Simulation summary

Calculations on GaAlAsSb in P3m1 (-1% uniaxial strain along [1-100]) with DFT-LDA yield a calculated bandgap of 0.0 eV.
With PBEsol+D3, we obtain for InGaAl2N4 in P3m1 a calculated bandgap of 1.2 eV.
Calculations on In₆AlAs₄Sb₃ in Imm2 (+1% (001) biaxial strain, out-of-plane dimension fixed) with DFT-LDA yield a calculated bandgap of 0.0 eV.
With PBE+D3(BJ), we obtain for LiGaCl4 in C2/m a calculated bandgap of 3.1 eV.
With SCAN, we obtain for cubic perovskite SrSnO₃ (+2% uniaxial deformation along [001]) a calculated bandgap of 1.5 eV. In the lab, unstrained SrSnO3 (Pnma) shows a band gap of 4.16 eV.
With HSEsol, we obtain for InGa3O6 in Cm a calculated bandgap of 2.9 eV. Experiment gives (In0.25Ga0.75)2O3 (alloy) a band gap of 4.55 eV (PLD film).
Calculations on ZrS₃ in P2₁/m (+1% isotropic strain within the (001) plane) with HSE06@PBE yield a calculated bandgap of 2.2 eV. Experiment gives unstrained ZrS3 (ZrSe3 type, P21/m) an optical gap of 2.2 eV (optical absorption).
Calculations on LiAsO2 in R-3m with MS2 yield a calculated bandgap of 1.1 eV.